First-principles data

The initial uptake of (2,4-dimethylpentadienyl)(ethylcyclopentadienyl)ruthenium with no inhibitor on clean Ru(0001) slab relative to AlN(0001) with NH3 on one quarter of the topmost Al atoms and NH2 on all the others (precursor gas at 10 Pa) was studied in transition-state theory on r2SCAN+rVV10 (no better than guessing on published processes) (remark: this method missed its lab check on sticking probabilities; first steps on ideal surfaces, not a film's selectivity; this approach missed its lab check on selectivity; uptake on AlN may be too high; uptake on Ru(0001) may be too high), where its log10 of the uptake rate on Ru(0001) over that on AlN (150 °C) equals 29.4, its log10 of the uptake rate on Ru(0001) over that on AlN (250 °C) equals 24.7 and its log10 of the uptake rate on Ru(0001) over that on AlN (350 °C) equals 21.6.